Computed values

## Fe2TeSO8F2 in C2, no. 5, neutral interstitial O, simulation box of 28 atoms
HSE06 hybrid DFT results
calculated largest gap near EF: 3.400 eV
calculated HOMO-LUMO energy gap ΔEHL: 3.400 eV
net μ_spin per cell: 0.000 Bohr magnetons
largest atomic spin magnetic moment: 4.057 Bohr magnetons

## Sn2ZnO3 in C2/m, no. 12, (100) slab, t_film = 8.9 Å
r2SCAN meta-GGA results
average nearest-neighbor distance ⟨dNN⟩: 2.045 Å
distance between the top and bottom atomic planes of the slab: 7.663 Å
minimum interatomic distance: 1.963 Å

## alpha-TiO, (100) slab, t_film = 7.9 Å
WC results
remark: doubtful: it includes the strain energy of another functional's geometry
specific surface energy: 2.4 J/m^2

## La2CeIr9 in R3m, no. 160
DFT-LDA results
remark: doubtful: the average over energy may be far from the value at the Fermi level itself, and can even change the other way
density of states within about 0.4 eV of the Fermi energy: 1.140 states/eV per atom

## GeSb2Se4, neutral missing Se atom (site 3 of 4) in a sheet, simulation box of 28 atoms
rev-vdW-DF2 results
remark: doubtful
vacuum work function: 4.9 eV

## RhAl3 in P4/mmm
WC results
calculated band-gap energy: 0.0 eV

## Mg2Si2As3P in C2
DFT (PBEsol) results
electron effective mass m*: 0.34 m₀

## HfZrS2TeSe in Pm, Sb substituting for S (site 4 of 4), 1 in 8
PBE+D3(BJ) results
length of lattice vector a: 6.432 Å
lattice constant b: 3.716 Å
lattice constant c: 12.44 Å
doped-site bond distance d_avg, averaged over the 3 nearest neighbours: 2.916 Å
ΔV/V (per-atom volumes): 0.118 %

## BiSb3S3Te3, ultrathin sheet
DFT (PBEsol) results
remark: doubtful
VBM depth below vacuum: 5.3 eV

## MgCd4STe4 in Cm, (010) surface, 4.6 Å film
DFT-LDA results
remark: doubtful: it includes the strain energy of another functional's geometry
specific surface energy: 0.4 J/m^2

## ordered Si0.5Ge0.5 in P3m1, no. 156, Sb-for-Si substitution, 1-in-18 replacement
r2SCAN meta-GGA results
length of lattice vector a: 3.928 Å
lattice constant c: 6.506 Å
doped-site bond distance d_avg, averaged over the 4 nearest neighbours: 2.607 Å
ΔV/V (per-atom volumes): 1.986 %

## CsBe2BO3F2 in R32, no. 155, neutral missing F atom, simulation box of 36 atoms
r2SCAN meta-GGA results
net μ_spin per cell: 1 Bohr magnetons
largest atomic spin magnetic moment: 0.142 Bohr magnetons

## ordered CoAs0.5Sb0.5 in Cm, no. 8, (010) slab, t_film = 11.0 Å
SevenNet-0 (machine-learned potential) results
specific surface energy: 0.9 J/m^2

## GaVGe2 in P3m1, no. 156, (11-20) slab, t_film = 8.2 Å
DFT (PBEsol) results
density of states within about 0.2 eV of the Fermi energy: 0.463 states/eV per atom

## HfTi4N5 in R-3m, Ta substituting for Hf, 1 in 4
r²SCAN+SOC results
remark: doubtful: it includes the strain energy of another functional's geometry
energy of substitution: 1.5 eV

## ordered Si0.5Sn0.5 in F-43m, no. 216
DFT-LDA results
speed of sound (longitudinal, polycrystalline): 5.054 km/s
transverse wave speed cT in a polycrystalline solid: 2.950 km/s
Debye temperature from elastic constants: 326.3 K

## Nb5Te2S2 in C2/m
PET-OMat-S (machine-learned potential) results
G_VRH: 60.19 GPa
Hill-averaged Young's modulus: 151.8 GPa
highest phonon frequency at q = 0 for the cell used in the calculation: 332.9 cm⁻¹
isotropic Poisson ratio (VRH): 0.261
speed of sound (longitudinal, polycrystalline): 5.004 km/s
transverse wave speed cT in a polycrystalline solid: 2.847 km/s

## ordered InSe0.5S0.5 in P3m1, no. 156
PBE0@PBE results
calculated largest gap near EF: 1.853 eV
calculated HOMO-LUMO energy gap ΔEHL: 1.853 eV

## ordered WSe1.5Te0.5 in P3m1, no. 156, As-for-Se substitution (site 3 of 3), with 16.7% arsenic
DFT (PBE) results
remark: doubtful
net μ_spin per cell: 0.073 Bohr magnetons
largest atomic spin magnetic moment: 0.046 Bohr magnetons

## ordered Sn0.25Si0.75O2 in C2, no. 5
HSE06@PBE results
calculated band-gap energy: 5.4 eV

## HgPbSTe in R3m, no. 160, (11-20) slab, t_film = 9.6 Å
PBEsol+D3(BJ) results
remark: doubtful: it includes the strain energy of another functional's geometry
specific surface energy: 0.4 J/m^2

## SnGeO4 in P21/c, (001) surface, 5.1 Å film
DFT (PBEsol) results
specific surface energy: 1.4 J/m^2

## Ba2Ca5 in C2/m, no. 12, (100) slab, t_film = 6.6 Å
PET-OMat-S (machine-learned potential) results
specific surface energy: 0.4 J/m^2

## TaTe4 in P4/mcc, no. 124, (100) slab, t_film = 19.8 Å
DFT-LDA results
remark: doubtful: it includes the strain energy of another functional's geometry
specific surface energy: 0.3 J/m^2